DFT results

DFT-r2SCAN gives Ho2Ir5B4 (Fmmm, no. 69) an electron-phonon resistivity at 300 K of 49.0 micro-ohm cm. DFT-r2SCAN gives Ti2V2C3 (C2/m, no. 12) an electron-phonon resistivity at 300 K of 19.4 micro-ohm cm. DFT-r2SCAN gives Hf4C3N (C2/m) an electron-phonon resistivity at 300 K of 11.4 micro-ohm cm. DFT-r2SCAN gives niobium(III) oxide (Nb2O3) (C2/c, no. 15) an electron-phonon resistivity at 300 K of 67.8 micro-ohm cm.